Relaxed structures from a DFT study of interstitial O near the interface of amorphous Al2O3 on amorphous InGaZnO4

They can include metastable forms and reference structures, such as a clean host or a free molecule. Learned potentials proposed many of the starting structures, and made any amorphous part.

A periodic cell (Al52Ga20In20O159Zn20, charge +2), relaxed in r2SCAN:
271
Lattice="11 0 0 0 11 0 0 0 25.6374" pbc="T T T"
Ga 8.284 3.753 0.319
O 7.583 9.479 0.252
O 0.289 9.932 0.285
In 2.582 3.942 0.476
Zn 6.938 0.261 0.601
Zn 3.564 0.484 0.626
O 5.718 7.192 0.7
Ga 5.702 5.304 1.101
In 3.571 7.483 1.065
O 1.385 7.714 1.143
In 9.423 9.073 1.08
O 5.883 3.215 1.188
O 8.992 5.293 1.163
In 10.951 6.146 1.157
O 3.845 5.368 1.332
O 3.385 9.73 1.493
O 3.212 2.195 1.605
O 9.056 2.615 1.589
Zn 10.943 2.906 1.624
O 0.455 1.005 1.776
Zn 1.513 9.633 1.865
O 0.943 4.443 2.177
O 5.807 0.221 2.281
Ga 5.684 2.039 2.519
O 8.864 10.575 2.506
O 9.674 7.525 2.59
O 6.405 5.519 2.905
Zn 8.488 5.789 3.019
Ga 10.442 0.286 3.113
O 4.31 7.681 3.112
Ga 2.826 1.955 3.358
In 4.353 9.844 3.368
Zn 8.77 2.8 3.458
O 0.449 9.709 3.533
O 1.116 6.719 3.728
O 7.093 1.955 3.789
O 2.838 0.225 3.854
Ga 1.393 4.869 3.918
O 4.586 2.572 3.964
Zn 5.022 4.609 3.989
Ga 10.797 7.979 4.003
In 7.474 10.802 4.131
O 9.357 4.397 4.309
Zn 2.915 7.125 4.319
In 6.062 7.283 4.299
O 1.692 2.934 4.384
O 10.069 1.434 4.512
O 3.237 5.144 4.533
O 6.052 9.362 4.457
O 7.962 6.804 5.014
Zn 1.703 10.235 5.042
O 3.017 8.837 5.236
Ga 5.962 2.267 5.398
Zn 10.931 3.023 5.531
O 6.222 4.088 5.532
O 8.828 9.941 5.515
O 0.836 4.82 5.799
O 10.753 8.046 5.832
In 8.275 4.894 5.997
O 6.955 0.886 6.074
O 5.082 6.717 6.118
In 2.739 3.816 6.181
O 3.841 0.351 6.378
In 9.671 0.527 6.514
O 4.294 1.716 6.6
In 8.738 8.13 6.637
Zn 0.316 6.384 6.719
O 0.734 10.626 6.693
In 3.914 8.173 6.966
O 9.673 2.628 7.052
O 1.427 2.552 7.192
Zn 5.622 5.241 7.337
O 4.466 10.401 7.3
O 9.446 6.143 7.374
O 1.803 7.491 7.599
O 4.096 4.039 7.684
Ga 0.731 9.041 7.71
Zn 1.88 0.793 7.769
O 7.055 8.698 7.777
In 6.589 10.748 7.791
O 7.399 4.391 7.853
O 8.585 0.365 8.341
O 10.075 8.79 8.461
Ga 4.388 2.451 8.603
In 8.067 2.53 8.553
O 6.088 1.752 8.713
In 0.207 3.116 8.799
Zn 8.55 5.478 9.03
O 4.21 8.342 9.009
O 3.302 0.953 9.159
O 5.782 6.058 9.192
O 1.863 9.655 9.237
O 0.199 1.049 9.313
Zn 2.181 7.523 9.571
In 6.326 8.06 9.625
Ga 3.857 10.084 9.609
O 9.452 3.815 9.7
O 5.768 10.279 9.872
O 1.634 3.98 10.019
Ga 9.94 7.879 10.075
O 8.261 7.019 10.219
In 9.548 0.157 10.271
O 4.432 3.382 10.315
Zn 1.636 0.255 10.36
Ga 4.706 5.216 10.378
O 0.433 6.883 10.381
Zn 6.178 1.147 10.613
O 8.044 1.636 10.6
O 3.234 6.406 10.743
Ga 2.797 3.064 11.18
O 9.732 9.327 11.228
In 1.113 5.333 11.644
O 3.367 9.614 11.597
O 2.202 1.439 11.704
In 9.181 2.926 11.765
O 5.464 5.816 12.03
Zn 7.6 6.339 12.032
Ga 4.306 7.356 11.986
O 5.846 8.434 12.041
O 10.19 0.924 12.221
O 5.276 1.192 12.265
O 0.029 3.558 12.364
O 8.203 4.616 12.467
Zn 5.035 10.301 12.463
O 2.795 4.262 12.562
Ga 0.856 1.32 12.931
Ga 9.812 9.019 13.056
O 8.319 7.829 13.218
Ga 2.298 9.212 13.208
O 3.24 7.526 13.405
O 0.553 8.342 13.351
Zn 4.375 4.734 13.472
O 0.365 5.668 13.588
Ga 6.065 1.958 13.696
O 7.942 2.164 13.72
Ga 6.713 8.465 13.835
O 1.522 10.812 13.81
O 5.949 3.764 13.985
Al 7.756 4.115 14.096
O 6.29 10.23 14.1
Al 10.997 4.019 14.153
O 0.525 2.264 14.442
Al 0.6 7.043 14.583
O 9.519 10.048 14.551
In 9.397 1.141 14.913
O 9.368 3.855 14.949
O 7.428 5.666 15.017
O 3.121 9.323 15.03
O 4.125 5.75 15.238
O 5.703 7.666 15.236
Al 3.623 7.59 15.275
O 5.383 1.48 15.388
O 1.972 6.808 15.609
O 10.196 7.321 15.598
Al 1.932 10.505 15.572
O 3.071 3.415 15.717
Al 6.22 10.958 15.723
Al 5.798 5.794 15.836
O 0.728 4.297 15.892
Al 2.46 5.086 16.002
Al 8.638 6.55 16.03
Al 1.359 2.553 16.096
Al 9.814 9.058 16.052
O 7.867 0.354 16.271
O 2.217 1.049 16.277
O 8.154 8.314 16.304
O 0.459 9.752 16.325
Al 4.593 2.798 16.377
O 10.473 1.944 16.642
O 5.703 4.183 16.741
Al 9.674 3.598 16.765
O 5.522 9.784 16.81
Al 6.51 8.271 16.965
O 8.881 5.217 17.204
O 3.91 7.711 17.245
O 7.993 2.878 17.302
O 6.62 6.447 17.384
Al 7.207 4.422 17.654
O 2.724 10.228 17.675
Al 7.872 1.207 17.832
O 2.48 5.264 17.778
Al 4.163 9.349 17.845
O 4.277 1.999 17.903
O 1.531 2.663 18.029
Al 0.978 9.658 18.044
Al 2.619 1.108 18.13
Al 2.703 6.917 18.315
O 10.302 3.6 18.519
O 1.358 8.016 18.519
O 10.167 9.167 18.512
O 6.444 0.572 18.639
Al 10.858 1.851 18.643
Al 1.156 4.369 18.662
O 6.745 8.552 18.728
O 0.86 0.272 18.81
O 9.29 0.887 18.817
O 0.119 5.819 18.879
Al 9.451 5.13 19.235
Al 7.199 6.847 19.189
O 8.941 6.91 19.338
Al 10.696 7.513 19.265
O 7.451 4.827 19.355
Al 5.095 1.576 19.463
O 4.531 9.386 19.626
Al 9.46 10.345 19.658
Al 6.358 10.018 19.806
O 3.324 0.953 19.868
O 3.437 6.776 19.919
O 1.881 4.29 20.341
O 0.446 1.972 20.432
O 5.987 2.856 20.442
O 5.931 6.448 20.374
O 7.976 10.214 20.513
Al 0.96 0.249 20.709
Al 4.817 7.815 20.741
Al 6.14 4.678 20.811
O 2.066 9.811 20.849
O 5.546 0.41 20.874
O 9.767 4.774 20.95
Al 3.746 10.542 20.931
O 0.111 7.537 20.994
Al 2.943 5.528 21.064
O 10.44 10.4 21.076
Al 1.295 3.042 21.479
O 6.171 8.838 21.463
O 4.371 4.625 21.639
Al 6.597 1.704 21.813
Al 0.047 5.842 21.821
Al 1.659 8.223 21.782
O 3.596 8.245 22.016
Al 7.583 9.647 22.139
O 8.273 2.377 22.249
O 1.809 6.317 22.161
O 7.19 4.892 22.315
Al 8.879 4.233 22.398
O 0.984 0.526 22.523
O 2.691 2.498 22.5
O 0.417 4.003 22.639
O 3.853 10.959 22.749
Al 4.143 3.413 22.914
Al 10.603 10.279 22.87
O 6.977 0.133 23.001
O 9.052 9.109 22.993
O 5.617 2.453 23.116
O 9.785 5.98 23.104
Al 2.459 0.89 23.298
O 0.761 8.904 23.289
Al 4.137 7.914 23.642
Al 6.583 5.779 23.733
O 5.024 6.449 23.651
Al 5.34 10.832 23.717
Al 9.269 7.5 23.775
Al 8.714 1.75 23.865
O 10.003 0.553 24.203
O 9.314 3.567 24.224
O 7.579 7.186 24.218
Al 0.102 3.95 24.336
O 5.353 9.135 24.264
O 4.069 3.503 24.684
O 2.811 8.032 24.761
O 2.14 0.55 24.958
Al 5.715 2.664 25.007
Al 1.045 8.419 25.023
O 6.702 4.625 25.123
O 5.197 0.829 25.196
O 7.498 1.965 25.162
O 1.002 5.159 25.223
O 10.262 7.685 25.245
Al 6.549 8.233 25.226
O 0.593 2.594 25.36
Al 0.447 0.755 25.519

A periodic cell (Al52Ga20In20O159Zn20, charge +2), relaxed in r2SCAN:
271
Lattice="11 0 0 0 11 0 0 0 25.6374" pbc="T T T"
Ga 8.284 3.753 0.319
O 7.583 9.479 0.252
O 0.288 9.932 0.284
In 2.582 3.942 0.476
Zn 6.937 0.26 0.6
Zn 3.562 0.485 0.626
O 5.718 7.192 0.7
Ga 5.702 5.304 1.101
In 3.571 7.483 1.065
O 1.385 7.714 1.143
In 9.423 9.072 1.08
O 5.882 3.215 1.188
O 8.992 5.293 1.162
In 10.951 6.146 1.157
O 3.845 5.369 1.332
O 3.385 9.731 1.493
O 3.21 2.195 1.604
O 9.055 2.615 1.588
Zn 10.943 2.905 1.623
O 0.455 1.004 1.775
Zn 1.513 9.633 1.865
O 0.942 4.443 2.177
O 5.808 0.221 2.282
Ga 5.686 2.038 2.519
O 8.864 10.573 2.506
O 9.674 7.524 2.59
O 6.405 5.519 2.905
Zn 8.488 5.788 3.018
Ga 10.442 0.286 3.113
O 4.31 7.681 3.111
Ga 2.826 1.955 3.358
In 4.353 9.844 3.368
Zn 8.771 2.8 3.458
O 0.449 9.709 3.533
O 1.116 6.718 3.727
O 7.095 1.955 3.789
O 2.838 0.225 3.854
Ga 1.393 4.868 3.917
O 4.587 2.571 3.964
Zn 5.022 4.608 3.989
Ga 10.797 7.979 4.003
In 7.474 10.802 4.131
O 9.356 4.398 4.308
Zn 2.914 7.125 4.319
In 6.062 7.283 4.299
O 1.692 2.934 4.385
O 10.069 1.433 4.513
O 3.236 5.144 4.533
O 6.052 9.362 4.456
O 7.962 6.804 5.014
Zn 1.703 10.235 5.042
O 3.017 8.837 5.236
Ga 5.963 2.267 5.398
Zn 10.932 3.021 5.532
O 6.221 4.088 5.532
O 8.828 9.94 5.516
O 0.835 4.819 5.798
O 10.753 8.046 5.832
In 8.275 4.894 5.997
O 6.956 0.886 6.074
O 5.082 6.716 6.118
In 2.739 3.816 6.181
O 3.844 0.351 6.374
In 9.672 0.526 6.515
O 4.294 1.716 6.6
In 8.738 8.129 6.637
Zn 0.316 6.384 6.72
O 0.735 10.626 6.694
In 3.914 8.173 6.965
O 9.673 2.627 7.052
O 1.428 2.551 7.192
Zn 5.622 5.241 7.336
O 4.466 10.401 7.299
O 9.446 6.143 7.374
O 1.803 7.49 7.599
O 4.097 4.038 7.683
Ga 0.731 9.04 7.71
Zn 1.88 0.793 7.77
O 7.056 8.697 7.778
In 6.589 10.748 7.791
O 7.399 4.39 7.852
O 8.585 0.364 8.341
O 10.075 8.789 8.462
Ga 4.388 2.45 8.603
In 8.067 2.529 8.554
O 6.088 1.752 8.713
In 0.207 3.116 8.8
Zn 8.549 5.478 9.029
O 4.21 8.342 9.009
O 3.303 0.952 9.159
O 5.783 6.057 9.192
O 1.863 9.655 9.236
O 0.199 1.048 9.314
Zn 2.182 7.522 9.57
In 6.326 8.06 9.626
Ga 3.857 10.083 9.61
O 9.452 3.815 9.701
O 5.768 10.279 9.871
O 1.634 3.98 10.019
Ga 9.941 7.879 10.076
O 8.261 7.019 10.219
In 9.548 0.156 10.272
O 4.432 3.381 10.314
Zn 1.636 0.254 10.36
Ga 4.707 5.215 10.378
O 0.433 6.883 10.381
Zn 6.178 1.146 10.613
O 8.044 1.636 10.601
O 3.236 6.406 10.743
Ga 2.797 3.064 11.179
O 9.732 9.327 11.229
In 1.112 5.333 11.644
O 3.367 9.616 11.597
O 2.201 1.44 11.703
In 9.181 2.926 11.765
O 5.465 5.814 12.03
Zn 7.601 6.338 12.032
Ga 4.307 7.354 11.987
O 5.846 8.434 12.04
O 10.188 0.924 12.223
O 5.276 1.192 12.265
O 0.03 3.557 12.364
O 8.204 4.616 12.467
Zn 5.035 10.3 12.463
O 2.795 4.262 12.562
Ga 0.856 1.321 12.931
Ga 9.813 9.019 13.058
O 8.319 7.828 13.218
Ga 2.298 9.212 13.207
O 3.24 7.526 13.405
O 0.553 8.342 13.351
Zn 4.375 4.732 13.472
O 0.363 5.668 13.588
Ga 6.065 1.958 13.696
O 7.942 2.164 13.72
Ga 6.713 8.464 13.835
O 1.522 10.812 13.808
O 5.949 3.763 13.984
Al 7.756 4.114 14.096
O 6.291 10.23 14.099
Al 10.997 4.02 14.154
O 0.525 2.264 14.442
Al 0.6 7.044 14.583
O 9.519 10.047 14.554
In 9.398 1.14 14.912
O 9.368 3.856 14.949
O 7.428 5.666 15.017
O 3.121 9.324 15.028
O 4.125 5.75 15.237
O 5.702 7.666 15.235
Al 3.623 7.59 15.274
O 5.383 1.479 15.387
O 1.973 6.808 15.608
O 10.197 7.321 15.599
Al 1.932 10.506 15.569
O 3.071 3.415 15.717
Al 6.22 10.958 15.723
Al 5.798 5.794 15.835
O 0.73 4.297 15.891
Al 2.46 5.086 16.002
Al 8.639 6.55 16.029
Al 1.359 2.554 16.095
Al 9.814 9.057 16.058
O 7.866 0.354 16.271
O 2.217 1.049 16.276
O 8.153 8.312 16.304
O 0.462 9.751 16.324
Al 4.594 2.798 16.377
O 10.472 1.944 16.642
O 5.703 4.183 16.741
Al 9.672 3.597 16.765
O 5.522 9.783 16.809
Al 6.51 8.27 16.965
O 8.88 5.217 17.204
O 3.909 7.711 17.245
O 7.991 2.878 17.302
O 6.617 6.446 17.384
Al 7.205 4.423 17.654
O 2.725 10.229 17.676
Al 7.872 1.207 17.832
O 2.48 5.264 17.777
Al 4.163 9.349 17.845
O 4.277 1.999 17.902
O 1.53 2.662 18.028
Al 0.98 9.658 18.042
Al 2.619 1.108 18.129
Al 2.703 6.918 18.314
O 10.302 3.6 18.519
O 1.358 8.017 18.519
O 10.165 9.166 18.505
O 6.443 0.572 18.639
Al 10.858 1.851 18.642
Al 1.155 4.369 18.66
O 6.745 8.551 18.728
O 0.859 0.271 18.809
O 9.289 0.886 18.816
O 0.118 5.819 18.877
Al 9.45 5.13 19.234
Al 7.198 6.847 19.189
O 8.94 6.91 19.337
Al 10.695 7.513 19.262
O 7.45 4.827 19.355
Al 5.095 1.577 19.463
O 4.531 9.387 19.626
Al 9.46 10.344 19.655
Al 6.358 10.018 19.805
O 3.324 0.953 19.868
O 3.436 6.776 19.919
O 1.88 4.29 20.34
O 0.445 1.972 20.431
O 5.986 2.857 20.441
O 5.93 6.448 20.374
O 7.976 10.213 20.512
Al 0.96 0.248 20.707
Al 4.817 7.815 20.74
Al 6.139 4.678 20.811
O 2.066 9.811 20.848
O 5.546 0.41 20.873
O 9.767 4.774 20.948
Al 3.745 10.542 20.93
O 0.111 7.537 20.992
Al 2.942 5.528 21.063
O 10.441 10.398 21.073
Al 1.294 3.042 21.477
O 6.17 8.838 21.463
O 4.37 4.625 21.639
Al 6.597 1.704 21.813
Al 0.046 5.843 21.82
Al 1.659 8.223 21.781
O 3.595 8.245 22.016
Al 7.583 9.647 22.138
O 8.272 2.377 22.248
O 1.808 6.317 22.16
O 7.19 4.892 22.315
Al 8.879 4.233 22.397
O 0.983 0.525 22.522
O 2.69 2.498 22.499
O 0.416 4.002 22.638
O 3.853 10.959 22.748
Al 4.142 3.412 22.913
Al 10.602 10.278 22.868
O 6.976 0.133 23
O 9.051 9.109 22.992
O 5.616 2.453 23.115
O 9.784 5.981 23.103
Al 2.458 0.889 23.297
O 0.76 8.904 23.288
Al 4.136 7.913 23.642
Al 6.583 5.779 23.733
O 5.024 6.448 23.651
Al 5.339 10.832 23.717
Al 9.268 7.5 23.774
Al 8.714 1.75 23.865
O 10.002 0.552 24.201
O 9.313 3.568 24.223
O 7.578 7.186 24.218
Al 0.101 3.95 24.335
O 5.352 9.135 24.263
O 4.068 3.502 24.683
O 2.811 8.032 24.761
O 2.139 0.55 24.956
Al 5.715 2.664 25.007
Al 1.044 8.418 25.022
O 6.701 4.625 25.123
O 5.196 0.829 25.196
O 7.498 1.965 25.161
O 1.001 5.159 25.222
O 10.262 7.684 25.244
Al 6.548 8.233 25.225
O 0.592 2.593 25.36
Al 0.446 0.754 25.518

A periodic cell (Al52Ga20In20O159Zn20, charge +2, net moment 2 μB), relaxed in r2SCAN:
271
Lattice="11 0 0 0 11 0 0 0 25.6374" pbc="T T T"
O 7.599 9.496 0.242
Ga 8.282 3.732 0.336
O 0.282 9.929 0.267
In 2.572 3.954 0.511
Zn 6.923 0.26 0.654
Zn 3.56 0.533 0.66
O 5.712 7.19 0.683
Ga 5.694 5.301 1.111
O 8.996 5.293 1.106
In 3.572 7.509 1.08
O 1.392 7.728 1.139
In 9.424 9.093 1.115
O 5.866 3.223 1.196
In 10.965 6.139 1.175
O 3.839 5.391 1.336
O 3.382 9.756 1.494
O 3.11 2.203 1.618
O 9.05 2.624 1.624
Zn 10.949 2.885 1.652
O 0.41 0.972 1.774
Zn 1.512 9.671 1.866
O 0.948 4.437 2.167
O 5.775 0.279 2.27
Ga 5.777 2.084 2.58
O 9.661 7.504 2.554
O 8.839 10.559 2.572
O 6.402 5.542 2.895
Zn 8.468 5.776 2.974
O 4.312 7.722 3.11
Ga 10.421 0.284 3.158
Ga 2.83 1.976 3.404
In 4.372 9.894 3.373
Zn 8.819 2.805 3.529
O 0.432 9.686 3.516
O 1.093 6.68 3.672
O 2.825 0.229 3.901
O 7.128 2 3.854
O 4.584 2.605 3.928
Ga 1.387 4.835 3.946
Zn 5.016 4.644 4.005
Ga 10.779 7.938 3.974
O 9.348 4.474 4.271
Zn 2.889 7.12 4.264
In 6.063 7.323 4.31
In 7.478 10.896 4.262
O 1.659 2.958 4.38
O 6.088 9.393 4.407
O 10.092 1.431 4.562
O 3.232 5.17 4.565
O 7.954 6.864 5.028
Zn 1.676 10.133 5.035
O 2.976 8.747 5.282
Ga 5.736 2.342 5.531
O 6.189 4.154 5.543
Zn 0.047 2.975 5.614
O 8.803 10.06 5.668
O 0.851 4.871 5.844
O 10.719 8.07 5.78
In 8.269 4.936 5.97
O 6.707 0.904 6.085
O 5.101 6.726 6.123
O 3.923 10.94 6.284
In 2.793 4.037 6.366
O 4.13 2.333 6.618
In 9.81 0.536 6.679
Zn 0.272 6.446 6.729
In 8.741 8.178 6.654
O 0.857 10.695 6.742
In 3.821 8.013 7.032
O 9.691 2.643 7.072
Zn 2.43 0.98 7.21
O 1.433 2.611 7.206
Zn 5.664 5.285 7.35
O 4.462 10.184 7.267
O 9.415 6.191 7.382
O 1.746 7.524 7.652
O 7.409 4.393 7.819
O 7.086 8.74 7.83
Ga 0.8 9.162 7.824
In 6.563 10.773 7.813
O 3.981 4.473 8.076
O 8.52 0.403 8.393
Ga 4.377 2.616 8.537
O 10.113 8.843 8.47
In 8.053 2.547 8.56
O 6.047 1.821 8.676
In 0.183 3.123 8.807
O 3.33 0.956 9.03
Zn 8.493 5.518 9.024
O 4.196 8.292 9.069
O 5.894 6.08 9.228
O 1.875 9.655 9.341
O 10.941 1.12 9.392
Zn 2.119 7.521 9.625
In 6.333 8.092 9.646
O 9.415 3.857 9.695
Ga 3.806 10.049 9.655
O 5.7 10.331 9.893
Zn 1.598 0.492 9.998
O 1.639 3.945 10.027
Ga 9.932 7.916 10.076
Ga 4.617 5.216 10.202
O 8.272 7.057 10.229
In 9.402 0.193 10.408
O 4.465 3.334 10.367
O 0.396 6.894 10.424
Zn 6.022 1.308 10.58
O 7.941 1.697 10.659
O 3.171 6.364 10.739
Ga 2.811 3.034 11.198
O 9.712 9.346 11.266
O 2.142 1.392 11.591
In 1.132 5.317 11.631
O 3.461 9.457 11.626
In 9.14 3.005 11.736
O 5.405 5.813 11.941
Ga 4.284 7.384 11.925
Zn 7.49 6.328 11.968
O 5.916 8.386 12.02
O 5.214 1.179 12.283
O 10.992 3.578 12.328
O 10.075 0.968 12.428
Zn 5.141 10.27 12.39
O 8.149 4.646 12.481
O 2.768 4.203 12.596
Ga 0.857 1.293 12.881
Ga 9.816 8.947 13.073
Ga 2.326 9.173 13.186
O 8.342 7.752 13.252
Zn 4.377 4.793 13.386
O 3.269 7.473 13.412
O 0.576 8.311 13.354
O 0.458 5.635 13.614
Ga 5.999 1.992 13.686
O 7.863 2.196 13.745
Ga 6.738 8.422 13.828
O 1.534 10.785 13.756
O 5.899 3.795 14.014
Al 0.033 3.994 14.122
Al 7.739 4.093 14.098
O 6.324 10.189 14.079
O 0.67 2.302 14.385
Al 0.641 7.026 14.589
O 9.528 9.998 14.554
In 9.384 1.113 14.78
O 9.396 3.841 14.904
O 3.117 9.297 15.027
O 7.439 5.615 15.062
O 5.724 7.631 15.239
O 4.121 5.725 15.254
Al 3.641 7.564 15.261
O 5.372 1.454 15.378
Al 1.917 10.491 15.502
O 10.233 7.299 15.603
O 3.066 3.391 15.747
O 1.987 6.799 15.654
Al 6.239 10.941 15.685
Al 5.796 5.751 15.835
O 0.703 4.268 15.947
Al 2.463 5.061 16.002
Al 8.676 6.522 15.999
Al 9.83 9.036 16.049
Al 1.382 2.516 16.067
O 7.881 0.35 16.228
O 2.229 0.998 16.271
O 8.181 8.27 16.315
O 0.484 9.726 16.313
Al 4.606 2.782 16.362
O 10.495 1.909 16.577
Al 9.743 3.594 16.709
O 5.713 4.154 16.765
O 5.559 9.77 16.8
Al 6.529 8.239 16.949
O 8.937 5.219 17.211
O 3.939 7.707 17.241
O 8.041 2.882 17.278
O 6.623 6.415 17.402
Al 7.244 4.419 17.627
O 2.752 10.207 17.734
Al 7.902 1.204 17.781
O 2.472 5.245 17.787
Al 4.2 9.342 17.834
O 4.295 1.97 17.884
O 1.545 2.611 18.023
Al 1.011 9.64 18.018
Al 2.648 1.08 18.111
Al 2.721 6.909 18.269
O 10.339 3.581 18.499
O 1.347 7.979 18.497
O 10.167 9.135 18.487
O 6.484 0.574 18.632
Al 10.876 1.817 18.604
Al 1.168 4.315 18.645
O 6.778 8.535 18.722
O 0.855 0.232 18.814
O 9.306 0.866 18.789
O 0.145 5.775 19.015
Al 7.212 6.825 19.177
Al 10.691 7.485 19.182
O 7.478 4.806 19.347
Al 9.447 5.07 19.253
Al 5.12 1.577 19.435
O 8.968 6.88 19.381
O 4.565 9.382 19.627
Al 9.477 10.331 19.636
Al 6.391 10.011 19.784
O 3.336 0.966 19.864
O 3.46 6.777 19.877
O 1.91 4.229 20.319
O 0.441 1.946 20.429
O 5.973 2.857 20.439
O 5.941 6.431 20.364
O 8.001 10.205 20.517
Al 0.977 0.228 20.692
Al 4.837 7.809 20.733
Al 6.13 4.668 20.801
O 5.56 0.405 20.857
O 2.118 9.814 20.85
Al 3.793 10.575 20.912
O 9.732 4.673 20.98
Al 2.955 5.501 20.965
O 0.14 7.548 20.987
O 10.484 10.31 21.052
Al 1.328 2.995 21.471
O 6.182 8.825 21.463
O 4.343 4.624 21.634
Al 6.566 1.688 21.814
Al 1.739 8.307 21.826
Al 10.994 5.694 21.851
O 1.714 6.367 21.967
O 3.605 8.178 22.031
Al 7.586 9.636 22.141
O 8.24 2.33 22.235
O 7.157 4.873 22.315
Al 8.789 4.138 22.396
O 0.99 0.508 22.506
O 2.712 2.46 22.495
O 0.52 4.032 22.641
O 3.868 10.932 22.742
Al 4.135 3.413 22.928
Al 10.603 10.272 22.87
O 6.97 0.119 23.005
O 9.065 9.087 22.975
O 5.61 2.455 23.117
O 9.781 5.993 23.093
Al 2.467 0.86 23.302
O 0.779 8.902 23.28
O 5.014 6.411 23.642
Al 6.58 5.767 23.749
Al 4.163 7.891 23.665
Al 5.341 10.819 23.742
Al 9.265 7.492 23.799
Al 8.689 1.709 23.864
O 9.991 0.529 24.171
O 9.314 3.542 24.158
O 7.571 7.183 24.217
Al 0.097 3.931 24.334
O 5.362 9.119 24.27
O 4.054 3.505 24.693
O 2.804 8.01 24.741
O 2.137 0.54 24.958
Al 5.705 2.668 25.024
Al 1.04 8.415 25.04
O 6.701 4.605 25.118
O 5.188 0.834 25.195
O 7.5 1.964 25.172
O 0.995 5.152 25.206
O 10.268 7.69 25.247
Al 6.568 8.239 25.245
O 0.548 2.572 25.352
Al 0.441 0.747 25.529
